Bi2GaS4I in C2/m, on the lattice of Bi2InS4I; DFT-PBEsol; effective mass of electrons 0.45 m_0
wolframite-type magnesium wolframate in P2/c, uniaxially strained by +1.5% along [100]; DFT-PBEsol; effective mass of electrons 2.31 m_0
Rb2SrCaAsP in Pm, ε = +3% along [100], all other strain components zero; r2SCAN+D3(BJ); effective mass of electrons 0.26 m_0
C5H4N2O3Se2 in P-1; rVV10; effective mass of electrons 2.61 m_0